Computed values

[HSE06-D3(BJ)//r²SCAN+rVV10] low-cristobalite SiO₂(101) with 4.9 single silanol groups per square nanometre, reaction O-AlMe(OiPr)* → O-AlHMe* + Me2C=O (β-hydride elimination; following O-H* + AlMe2(OiPr) → O-AlMe(OiPr)* + CH4; the grafted Al is bonded to one O and one OH of the surface), surface cell area 1.63 nm² (remark: not checked against measurements; a higher saddle may lie on the way): activation barrier = 2.45 eV, reverse barrier (from the adsorbed products) = 0.57 eV, overall barrier (largest rise from any state to a later one, desorption included) = 2.69 eV
[optB88-vdW//r²SCAN+rVV10] Si₀.₅Ge₀.₅(100)-(2×1):Cl (1 Cl per dimer atom), reaction Cl* + SiH3Me → H* + SiH2MeCl (SiH3Me = methylsilane), 1.22 nm² surface unit cell (remark: r2SCAN+rVV10 missed its lab check on barriers; one random arrangement of the alloy): activation barrier (from the adsorbed state) = 1.15 eV, transition-state energy (relative to the separated reactants) = 0.89 eV
[rev-vdW-DF2//r²SCAN+rVV10] otherwise H-terminated Si(001)-(2×1) with rebonded SB steps, reaction SiF4(g) → SiF3* + F* (dissociative adsorption) at two neighbouring rebonded atoms at a step's foot (bare Si and bare Si), surface cell area 4.73 nm² (remark: r2SCAN+rVV10 missed its lab check on barriers): activation barrier (from the adsorbed state) = 0.04 eV, transition-state energy (relative to the separated reactants) = -0.05 eV, reverse barrier = 2.11 eV, overall barrier (largest rise from any state to a later one) = 0.04 eV
[ωB97M-V//r²SCAN+rVV10] β-Si₃N₄ (0001) surface with NH₂ and NH densities of 6.0 and 6.0 nm⁻², respectively, reaction N-H* + N-SiH3* → (N)2SiH2* + H2 (later ligand exchange; following N-H* + SiH3(NiPr2) → N-SiH3* + HNiPr2; the grafted Si is bonded to one NH of the surface), surface cell area 1.50 nm² (remark: r2SCAN+rVV10 missed its lab check on barriers): activation barrier = 2.31 eV, reverse barrier (from the adsorbed products) = 2.37 eV